Compound & Space group & Theory & Remark & Average Fermi velocity [10⁵ m/s] \\
\hline
InAgSeTe & R3m, no. 160 & WC & doubtful & 3.225 \\